First-principles data

We ran PBE0-D3(BJ)//ωB97X-D3(BJ) on the gas-phase dissociative electron attachment e⁻ + Zr(NEtMe)3 → Zr(NEtMe)2 + NEtMe⁻ (remark: not checked against measurements; a ground state's spin is unsure) and found that its thermochemical threshold E_th(0 K) is 3.25 eV.
We ran B2GP-PLYP-D3(BJ)//ωB97X-D3(BJ) on the gas-phase ion-pair formation e⁻ + BCl3(AsH3) → BCl2(AsH3)⁺ + Cl⁻ + e⁻ (remark: not checked against measurements) and found that its thermochemical threshold E_th(0 K) is 6.98 eV.